When YHf$_{2}$Al$_{4}$ (I4/mmm) is calculated with MACE-MPA-0 (machine-learned potential), the c$_{44}$ is 26.06 GPa, the Poisson's ratio ν$_{H}$ in the Hill approximation is 0.305, the aggregate compressional wave velocity V$_{P}$ is 4.856 km/s, the polycrystalline transverse sound velocity is 2.571 km/s and the θ$_{D}$ from elastic constants is 316.4 K.
We ran PET-OMat-S (machine-learned potential) on In6Se3S2 (R-3m) and found that its c$_{44}$ is 17.32 GPa, its Poisson's ratio ν$_{H}$ in the Hill approximation is 0.306, its aggregate compressional wave velocity V$_{P}$ is 3.153 km/s, its polycrystalline transverse sound velocity is 1.668 km/s and its θ$_{D}$ from elastic constants is 186.3 K.
We ran PET-OMat-S (machine-learned potential) on Pb$_{3}$Cd$_{2}$Te$_{5}$ (R-3m) and found that its c$_{44}$ is 19.20 GPa, its Poisson's ratio ν$_{H}$ in the Hill approximation is 0.325, its aggregate compressional wave velocity V$_{P}$ is 2.806 km/s, its polycrystalline transverse sound velocity is 1.430 km/s and its θ$_{D}$ from elastic constants is 149.1 K.
We ran PET-MAD-S 1.6 (machine-learned potential) on RbKNaAs (P6$_{3}$mc) and found that its c$_{44}$ is 10.31 GPa, its Poisson's ratio ν$_{H}$ in the Hill approximation is 0.213, its aggregate compressional wave velocity V$_{P}$ is 3.258 km/s, its polycrystalline transverse sound velocity is 1.966 km/s and its θ$_{D}$ from elastic constants is 199.3 K.
We ran GGA-PBEsol on TeO3 (R-3c) and found that its c$_{44}$ is 164.0 GPa, its Poisson's ratio ν$_{H}$ in the Hill approximation is 0.120, its aggregate compressional wave velocity V$_{P}$ is 6.106 km/s, its polycrystalline transverse sound velocity is 4.013 km/s and its θ$_{D}$ from elastic constants is 576.6 K.
When CdSb2 (I4122) is calculated with PET-MAD-S 1.6 (machine-learned potential), the c$_{44}$ is 25.70 GPa and the Poisson's ratio ν$_{H}$ in the Hill approximation is 0.268.
When barium iridium mercury nitride (Ba2IrHgN) (P4/mmm) is calculated with MACE-MPA-0 (machine-learned potential), the c$_{44}$ is 14.50 GPa, the Poisson's ratio ν$_{H}$ in the Hill approximation is 0.295, the aggregate compressional wave velocity V$_{P}$ is 2.864 km/s, the polycrystalline transverse sound velocity is 1.544 km/s and the θ$_{D}$ from elastic constants is 169.2 K.
We ran PET-MAD-S 1.6 (machine-learned potential) on In$_{4}$Ga$_{2}$P$_{5}$As (P3m1) and found that its c$_{44}$ is 30.83 GPa, its Poisson's ratio ν$_{H}$ in the Hill approximation is 0.280, its Vickers hardness (empirical model) is 5.137 GPa, its aggregate compressional wave velocity V$_{P}$ is 4.859 km/s, its polycrystalline transverse sound velocity is 2.687 km/s and its θ$_{D}$ from elastic constants is 307.6 K.
When ScInSe$_{2}$ (P-3m1) is calculated with GGA-PBEsol, the c$_{44}$ is 18.26 GPa, the Poisson's ratio ν$_{H}$ in the Hill approximation is 0.295, the aggregate compressional wave velocity V$_{P}$ is 3.759 km/s, the polycrystalline transverse sound velocity is 2.026 km/s and the θ$_{D}$ from elastic constants is 231.5 K.
We ran MACE-MPA-0 (machine-learned potential) on Ti2Co3Al (P4/mmm) and found that its c$_{44}$ is 84.80 GPa, its Poisson's ratio ν$_{H}$ in the Hill approximation is 0.327, its aggregate compressional wave velocity V$_{P}$ is 6.280 km/s, its polycrystalline transverse sound velocity is 3.188 km/s and its θ$_{D}$ from elastic constants is 455.5 K.
When Mg2Pb2SnSe5 (I4/mmm) is calculated with PET-OMAD-S (machine-learned potential), the c$_{44}$ is 6.15 GPa and the Poisson's ratio ν$_{H}$ in the Hill approximation is 0.330.
We ran PET-OMat-S (machine-learned potential) on Nb$_{2}$V$_{3}$N$_{5}$ (P-6m2) and found that its c$_{44}$ is 201.1 GPa, its Poisson's ratio ν$_{H}$ in the Hill approximation is 0.220, its aggregate compressional wave velocity V$_{P}$ is 9.507 km/s, its polycrystalline transverse sound velocity is 5.699 km/s and its θ$_{D}$ from elastic constants is 881.4 K.
We ran GGA-PBEsol on CsMnBiCl$_{6}$ (P312) and found that its c$_{44}$ is 6.18 GPa, its largest atomic spin magnetic moment is 4.407 μB, its spin-orbit-induced magnetic anisotropy energy (positive for an easy axis) is 0.020 meV/atom, its magnetocrystalline anisotropy constant K (K > 0 for an easy axis) is 0.094 MJ/m³, its local orbital moment on the most magnetic species is 0.004 μB and its Poisson's ratio ν$_{H}$ in the Hill approximation is 0.343.
When MgMnPd6 (I4mm) is calculated with PET-OMat-S (machine-learned potential), the c$_{44}$ is 72.88 GPa, the Poisson's ratio ν$_{H}$ in the Hill approximation is 0.350, the aggregate compressional wave velocity V$_{P}$ is 4.410 km/s, the polycrystalline transverse sound velocity is 2.119 km/s and the θ$_{D}$ from elastic constants is 285.2 K.
We ran SevenNet-l3i5 (machine-learned potential) on lanthanum scandium copper oxide (LaScCu2O4) (P-3m1) and found that its c$_{44}$ is 10.54 GPa, its Poisson's ratio ν$_{H}$ in the Hill approximation is 0.394, its aggregate compressional wave velocity V$_{P}$ is 5.265 km/s, its polycrystalline transverse sound velocity is 2.200 km/s and its θ$_{D}$ from elastic constants is 295.0 K.
We ran MACE-MPA-0 (machine-learned potential) on CaScAg2Ge2 (P-3m1) and found that its c$_{44}$ is 30.21 GPa, its Poisson's ratio ν$_{H}$ in the Hill approximation is 0.281, its aggregate compressional wave velocity V$_{P}$ is 4.258 km/s, its polycrystalline transverse sound velocity is 2.350 km/s and its θ$_{D}$ from elastic constants is 283.3 K.